| Compound | Symmetry | Method | Bulk modulus [GPa] |
|---|---|---|---|
| Ti2FeN | #166 | DFT-PBEsol | 190 |